First-principles data

Formula  Symmetry  Method  Result
Sr$_{3}$InO  Pm-3m  DFT-r2SCAN  elongation of the equilibrium morphology 1; equilibrium morphology flatness 1; weighted surface energy of the Wulff shape 0.678 J/m^2; formation energy of a 5-nanometer particle -1.312 eV/atom; degree of sphericity of the equilibrium crystal habit 0.94
β-silicon triboride  -  r2SCAN+rVV10  elongation of the equilibrium morphology 1.091; equilibrium morphology flatness 1.01; largest {hkl} Wulff area fraction 23 %; weighted surface energy of the Wulff shape 2.39 J/m^2; formation energy of a 5-nanometer particle 0.148 eV/atom; degree of sphericity of the equilibrium crystal habit 0.95
Pr$_{6}$SiN$_{4}$  Cmcm  DFT-r2SCAN  elongation of the equilibrium morphology 1.14; equilibrium morphology flatness 1.06; largest {hkl} Wulff area fraction 45 %; weighted surface energy of the Wulff shape 0.94 J/m^2; formation energy of a 5-nanometer particle -1.084 eV/atom; degree of sphericity of the equilibrium crystal habit 0.90
Sc5CN4  I4/m  DFT-r2SCAN  elongation of the equilibrium morphology 1.05; equilibrium morphology flatness 1; weighted surface energy of the Wulff shape 1.363 J/m^2; formation energy of a 5-nanometer particle -1.615 eV/atom; degree of sphericity of the equilibrium crystal habit 0.81
AgCuCdSiTe$_{4}$  I-4  r2SCAN+rVV10  elongation of the equilibrium morphology 1; equilibrium morphology flatness 1.14; largest {hkl} Wulff area fraction 38 %; weighted surface energy of the Wulff shape 0.483 J/m^2; formation energy of a 5-nanometer particle -0.081 eV/atom; degree of sphericity of the equilibrium crystal habit 0.95
germanium(II) oxide (GeO)  P2$_{1}$2$_{1}$2$_{1}$  DFT-r2SCAN  elongation of the equilibrium morphology 1.08; equilibrium morphology flatness 1.19; largest {hkl} Wulff area fraction 34 %; weighted surface energy of the Wulff shape 0.31 J/m^2; formation energy of a 5-nanometer particle -1.133 eV/atom; degree of sphericity of the equilibrium crystal habit 0.89
Y$_{4}$HfN$_{4}$  R-3m  DFT-r2SCAN  elongation of the equilibrium morphology 1; equilibrium morphology flatness 1.121; largest {hkl} Wulff area fraction 74 %; weighted surface energy of the Wulff shape 1.12 J/m^2; formation energy of a 5-nanometer particle -1.547 eV/atom; degree of sphericity of the equilibrium crystal habit 0.85
beryllium telluride (BeTe)  F-43m  r2SCAN+rVV10  elongation of the equilibrium morphology 1; equilibrium morphology flatness 1; weighted surface energy of the Wulff shape 0.589 J/m^2; formation energy of a 5-nanometer particle -0.352 eV/atom; degree of sphericity of the equilibrium crystal habit 0.90
RuIrO$_{4}$  Cmmm  DFT-r2SCAN  elongation of the equilibrium morphology 1; equilibrium morphology flatness 1.04; largest {hkl} Wulff area fraction 50 %; weighted surface energy of the Wulff shape 1.721 J/m^2; formation energy of a 5-nanometer particle -0.932 eV/atom; degree of sphericity of the equilibrium crystal habit 0.91
Ce$_{5}$Ga$_{2}$Ge  I4/mcm  DFT-r2SCAN  elongation of the equilibrium morphology 1; equilibrium morphology flatness 1.11; formation energy of a 5-nanometer particle -0.381 eV/atom
Ba$_{3}$Ru$_{2}$O$_{7}$  I4/mmm  DFT-r2SCAN  elongation of the equilibrium morphology 1; equilibrium morphology flatness 1.99; largest {hkl} Wulff area fraction 51 %; weighted surface energy of the Wulff shape 0.71 J/m^2; formation energy of a 5-nanometer particle -2.099 eV/atom; contribution of {001} to the surface area of the equilibrium crystal shape (ECS) 51 %
Hf$_{2}$Zr$_{8}$ZnSb$_{5}$  I422  DFT-r2SCAN  elongation of the equilibrium morphology 1; equilibrium morphology flatness 1.08; largest {hkl} Wulff area fraction 26 %; weighted surface energy of the Wulff shape 1.54 J/m^2; formation energy of a 5-nanometer particle -0.467 eV/atom; degree of sphericity of the equilibrium crystal habit 0.98
PbTi(BO$_{3}$)$_{2}$  R-3  DFT-r2SCAN  elongation of the equilibrium morphology 1; equilibrium morphology flatness 1.79; largest {hkl} Wulff area fraction 41 %; weighted surface energy of the Wulff shape 0.57 J/m^2; formation energy of a 5-nanometer particle -2.526 eV/atom; degree of sphericity of the equilibrium crystal habit 0.869
Hf2ZnB2  No. 65  DFT-r2SCAN  elongation of the equilibrium morphology 1.01; equilibrium morphology flatness 1.3; largest {hkl} Wulff area fraction 22 %; weighted surface energy of the Wulff shape 2.493 J/m^2; formation energy of a 5-nanometer particle -0.491 eV/atom; degree of sphericity of the equilibrium crystal habit 0.94
CaPtGa$_{3}$  I4mm  r2SCAN+rVV10  elongation of the equilibrium morphology 1.11; equilibrium morphology flatness 1; largest {hkl} Wulff area fraction 42 %; weighted surface energy of the Wulff shape 1.18 J/m^2; formation energy of a 5-nanometer particle -0.538 eV/atom; degree of sphericity of the equilibrium crystal habit 0.96
PbAl2Ge2O8  P-3  r2SCAN+rVV10  elongation of the equilibrium morphology 1; equilibrium morphology flatness 1.66; largest {hkl} Wulff area fraction 47 %; weighted surface energy of the Wulff shape 0.78 J/m^2; formation energy of a 5-nanometer particle -2.233 eV/atom; degree of sphericity of the equilibrium crystal habit 0.87
Fe$_{5}$Ge$_{2}$B  I4/mcm  DFT-r2SCAN  elongation of the equilibrium morphology 1; equilibrium morphology flatness 1.09; largest {hkl} Wulff area fraction 42 %; weighted surface energy of the Wulff shape 1.33 J/m^2; formation energy of a 5-nanometer particle 0.102 eV/atom; degree of sphericity of the equilibrium crystal habit 0.97
Li$_{4}$Pd$_{2}$Sn  P1  r2SCAN+rVV10  elongation of the equilibrium morphology 1.06; equilibrium morphology flatness 1.04; largest {hkl} Wulff area fraction 15 %; weighted surface energy of the Wulff shape 0.932 J/m^2; formation energy of a 5-nanometer particle -0.320 eV/atom; degree of sphericity of the equilibrium crystal habit 0.95
V$_{3}$N$_{2}$  R-3c  r2SCAN+rVV10  elongation of the equilibrium morphology 1.12; equilibrium morphology flatness 1; weighted surface energy of the Wulff shape 2.66 J/m^2; formation energy of a 5-nanometer particle -1.008 eV/atom; degree of sphericity of the equilibrium crystal habit 0.95
Zr$_{5}$Co$_{4}$Ni  P4/mmm  DFT-r2SCAN  elongation of the equilibrium morphology 1; equilibrium morphology flatness 1.03; weighted surface energy of the Wulff shape 1.91 J/m^2; formation energy of a 5-nanometer particle -0.059 eV/atom; degree of sphericity of the equilibrium crystal habit 0.93
LiGd$_{2}$S$_{3}$  C2/c  r2SCAN+rVV10  elongation of the equilibrium morphology 1.002; equilibrium morphology flatness 1.05; weighted surface energy of the Wulff shape 0.76 J/m^2; formation energy of a 5-nanometer particle -2.023 eV/atom; degree of sphericity of the equilibrium crystal habit 0.84
Eu$_{3}$Tl$_{2}$  C2/c  r2SCAN+rVV10  elongation of the equilibrium morphology 1.16; equilibrium morphology flatness 1.01; largest {hkl} Wulff area fraction 25 %; weighted surface energy of the Wulff shape 0.766 J/m^2; formation energy of a 5-nanometer particle -0.258 eV/atom; degree of sphericity of the equilibrium crystal habit 0.95
Hg$_{2}$CdTe$_{2}$Se  Cmc2$_{1}$  r2SCAN+rVV10  elongation of the equilibrium morphology 1.49; equilibrium morphology flatness 1.14; largest {hkl} Wulff area fraction 40 %; weighted surface energy of the Wulff shape 0.29 J/m^2; formation energy of a 5-nanometer particle -0.233 eV/atom; degree of sphericity of the equilibrium crystal habit 0.90
BeZnGe$_{2}$As$_{4}$  I-42m  DFT-r2SCAN  elongation of the equilibrium morphology 1; equilibrium morphology flatness 1; largest {hkl} Wulff area fraction 50 %; weighted surface energy of the Wulff shape 0.82 J/m^2; formation energy of a 5-nanometer particle -0.086 eV/atom; degree of sphericity of the equilibrium crystal habit 0.95
Zr6CN3  R3  DFT-r2SCAN  elongation of the equilibrium morphology 1.09; equilibrium morphology flatness 1; weighted surface energy of the Wulff shape 2.008 J/m^2; formation energy of a 5-nanometer particle -1.130 eV/atom; degree of sphericity of the equilibrium crystal habit 0.95
Zr2TiN2  C2/m  DFT-r2SCAN  elongation of the equilibrium morphology 1.1; equilibrium morphology flatness 1.01; largest {hkl} Wulff area fraction 32 %; weighted surface energy of the Wulff shape 1.83 J/m^2; formation energy of a 5-nanometer particle -1.419 eV/atom; degree of sphericity of the equilibrium crystal habit 0.85
CrIrO4  Cmmm  DFT-r2SCAN  elongation of the equilibrium morphology 1.11; equilibrium morphology flatness 1.38; largest {hkl} Wulff area fraction 44 %; weighted surface energy of the Wulff shape 1.64 J/m^2; formation energy of a 5-nanometer particle -1.439 eV/atom; degree of sphericity of the equilibrium crystal habit 0.90
Sc$_{5}$AsTe$_{5}$  C2/m  r2SCAN+rVV10  elongation of the equilibrium morphology 1.08; equilibrium morphology flatness 1.15; largest {hkl} Wulff area fraction 37 %; weighted surface energy of the Wulff shape 0.58 J/m^2; formation energy of a 5-nanometer particle -1.315 eV/atom; degree of sphericity of the equilibrium crystal habit 0.83
Sc$_{4}$C$_{2}$As  Cmcm  DFT-r2SCAN  elongation of the equilibrium morphology 1.22; equilibrium morphology flatness 1.02; largest {hkl} Wulff area fraction 57 %; weighted surface energy of the Wulff shape 1.29 J/m^2; formation energy of a 5-nanometer particle -0.767 eV/atom; degree of sphericity of the equilibrium crystal habit 0.88
Gd5Y3O12  I212121  DFT-r2SCAN  elongation of the equilibrium morphology 1; equilibrium morphology flatness 1; largest {hkl} Wulff area fraction 99 %; weighted surface energy of the Wulff shape 1.032 J/m^2; formation energy of a 5-nanometer particle -3.636 eV/atom; degree of sphericity of the equilibrium crystal habit 0.85
AlZr$_{3}$N$_{2}$  P6$_{3}$/mmc  DFT-r2SCAN  elongation of the equilibrium morphology 1.33; equilibrium morphology flatness 1; largest {hkl} Wulff area fraction 46 %; weighted surface energy of the Wulff shape 1.83 J/m^2; formation energy of a 5-nanometer particle -1.228 eV/atom; degree of sphericity of the equilibrium crystal habit 0.93
Ta$_{3}$Te$_{4}$  P6$_{3}$/m  DFT-r2SCAN  elongation of the equilibrium morphology 1.35; equilibrium morphology flatness 1; largest {hkl} Wulff area fraction 49 %; weighted surface energy of the Wulff shape 0.53 J/m^2; formation energy of a 5-nanometer particle -0.233 eV/atom; degree of sphericity of the equilibrium crystal habit 0.93